Calculated properties

We ran rev-vdW-DF2//r2SCAN+rVV10 on the reaction Si2H6(g) + H* → Si2H5* + H2(g) (exchange with a surface group; the molecule's Si atom gives one of its own H atoms to the leaving group, and takes the surface's) at a surface Si atom at a step's edge on H/Si(001)-(2×1) with unrebonded SB-type steps (A = 4.73 nm² per surface cell) (remark: not checked against measurements) and found that its activation barrier relative to the adsorbed state is 2.01 eV, its transition-state energy relative to the separated reactants is 1.68 eV, its reverse activation barrier measured from the adsorbed final state is 1.89 eV and its overall activation energy, largest rise from any state to a later one, with desorption included is 2.01 eV.